Simulation summary

Task: estimate the r²SCAN+rVV10 result for an O atom (bonded to H and P; one of 2 alike) of intact adsorbed BuPO3H2 on bare Ru(0001) slab (adsorbed at a surface density of 0.63 × 10¹⁴ per cm²).
Answer: bond length d(O-H) 0.99 Å, bond length d(O-P) 1.57 Å and height above the topmost non-hydrogen atom of the adsorbate-free surface 3.3 Å